Calculated properties

compound & space group & system & functional & remark & result \\
\hline
ferroelectric orthorhombic hafnium(IV) oxide & - & complex of La substituting for Hf and Ta substituting for Hf (La$_\text{Hf}$–Ta$_\text{Hf}$), charge -3, spin 1/2, about C1 symmetry, nucleus: Hf with 7 O at 2.07 to 2.50 Å, 3.05 Å from the atom with the most spin & PBEsol on HSE06 geometries & the electron may be partly the host's own & net spin on the atom (in its Voronoi cell) 0.120 electrons \\
ordered Hf$_{0.5}$Zr$_{0.5}$O$_2$ & Pc & complex of Al substituting for Hf and Ti substituting for Hf (Al$_\text{Hf}$–Ti$_\text{Hf}$), polar orthorhombic phase, Hf and Zr in alternate (001) planes, charge -2, spin 1/2, about C1 symmetry, nucleus: Hf with 7 O at 2.01 to 2.32 Å, 3.77 Å from the atom with the most spin & DD-PBE0 on HSE06 geometries & - & net spin on the atom (in its Voronoi cell) 0.002 electrons \\
4H-carborundum & - & complex of As substituting for Si and Ti substituting for Si (As$_\text{Si}$–Ti$_\text{Si}$), 4H polytype, charge 0, spin 1/2, on the hexagonal site of Si and the quasi-cubic site of Si, about Cs symmetry, nucleus: Ti with 4 C at 2.01 to 2.13 Å, part of the defect and with the most spin & HSE06 & - & net spin on the atom (in its Voronoi cell) 0.801 electrons; net s spin on the atom (in its PAW sphere) 0.007 electrons; net p spin on the atom (in its PAW sphere) 0.006 electrons; net d spin on the atom (in its PAW sphere) 0.738 electrons \\
monoclinic zirconium(IV) oxide & P2$_1$/c & Te substituting for O (Te$_\text{O}$), charge -1, spin 1/2, on the O site with 3 Zr at a mean 2.09 Å, about C1 symmetry, nucleus: Zr with 7 O at 2.06 to 2.26 Å, 3.22 Å from the atom with the most spin & DD-PBE0 on HSE06 geometries & - & net spin on the atom (in its Voronoi cell) 0.044 electrons \\
hafnon (hafnium(IV) silicate) & - & complex of Al substituting for Si and Y substituting for Hf (Al$_\text{Si}$–Y$_\text{Hf}$), charge -1, spin 1/2, about Cs symmetry, nucleus: Hf with 8 O at 2.02 to 2.30 Å, 4.47 Å from the atom with the most spin & DD-PBE0 on HSE06 geometries & - & net spin on the atom (in its Voronoi cell) -0.001 electrons \\
diamond (carbon) & - & complex of substitutional Mg and substitutional S (Mg$_\text{C}$–S$_\text{C}$), charge +1, spin 1/2, about C3v symmetry, nucleus: C with 4 C at 1.54 to 1.57 Å, 2.55 Å from the atom with the most spin, mean of 3 alike & r²SCAN on HSE06 geometries & - & net spin on the atom (in its Voronoi cell) 0.007 electrons \\
diamond cubic elemental silicon & Fd-3m & complex of substitutional In and substitutional Te (In$_\text{Si}$–Te$_\text{Si}$), charge 0, spin 1/2, about C3v symmetry, nucleus: In with 3 Si at 2.50 Å and 1 Te at 2.85 Å, part of the defect, 4.35 Å from the atom with the most spin & PBEsol on HSE06 geometries & the cell is far too small for this state & net spin on the atom (in its Voronoi cell) 0.013 electrons \\